Calculated properties

Task: estimate the DFT (r2SCAN) result for a (110) film of MgIrZn (about 9 Å thick, with In for the outermost Mg).
Answer: DOS within ~0.2 eV of E$_F$ 0.520 states/eV per atom

Q: What does DFT-LDA give for Sc3SeS2 (Immm)?
A: The DOS within ~0.2 eV of E$_F$ is 0.550 states/eV per atom.

Task: estimate the hybrid DFT (HSE06) result for In$_2$GaTe$_2$Se (I4mm).
Answer: DOS within ~0.2 eV of E$_F$ 0.400 states/eV per atom

Task: estimate the DFT (PBEsol) result for a (100)-oriented surface of Ag$_8$P (I4/mmm) (8.6 Å thick film).
Answer: DOS within ~0.2 eV of E$_F$ 0.282 states/eV per atom

Task: estimate the mBEEF result for a (001)-oriented surface of Pt$_8$Te (I4/mmm) (7.9 Å thick film).
Answer: DOS within ~0.2 eV of E$_F$ 1.111 states/eV per atom

Q: What does optB86b-vdW give for NiAs-type IrSb?
A: The DOS within ~0.2 eV of E$_F$ is 0.485 states/eV per atom and the average Fermi velocity is 7.371 10⁵ m/s.

Q: What does BEEF-vdW give for InGa$_4$Al (C2/m) (remark: doubtful)?
A: The DOS within ~0.2 eV of E$_F$ is 0.395 states/eV per atom.

Q: What does hybrid DFT (HSE06) give for a (010)-oriented surface of MgMnZn$_6$ (Amm2) (8.3 Å thick film)?
A: The DOS within ~0.2 eV of E$_F$ is 0.281 states/eV per atom, the degree of spin polarisation around E$_F$ is -11.68 % and the highest spin magnetic moment among all atomic sites is 4.019 μB.